Calculated properties

Crystal & Space group & Case & Method & Dopant formation energy ΔE$_{f}$ at E$_{F}$ = E$_{VBM}$ + E$_{g}$/2 [eV] \\
\hline
Ba$_{2}$ErBiO$_{6}$ & C2/m & K-for-Ba substitution (KBa) & the study of a defect (r2SCAN, against HSE06's band edges) & 0.51 \\
Ga3AlP4 & P-43m & Zn on Ga's site & the study of a defect (r2SCAN, against HSE06's band edges) & -0.04 \\
HgZn$_{3}$Te$_{4}$ & Pmn2$_{1}$ & Li-for-Zn substitution (LiZn) & the study of a defect (r2SCAN+rVV10, against HSE06's band edges) & -0.10 \\
TeSeO4 & Ima2 & As on Se's site & the study of a defect (r2SCAN, against HSE06's band edges, with one trapped carrier's self-interaction removed) & 0.02 \\